Simulation summary

Formula  Space group  Theory  ΔHf [eV atom⁻¹]
cubic AmFeLaKO6  F-43m  r2SCAN+U  -2.6
Ta2WMo  P4/mmm  r²SCAN  -0.1
tetragonal IrFe6Si  P4/mmm  r²SCAN  -0.1
orthorhombic Pd5La  Cmmm  r²SCAN  -0.5
monoclinic C7H4OCl2  P21  r2SCAN+rVV10  -0.2
trigonal CrMgF6  P312  r2SCAN+U  -3.1
orthorhombic Nb2Ti5Zr  Fmm2  r²SCAN  0.1
tetragonal GaYGe2  P4/mmm  r²SCAN  -0.4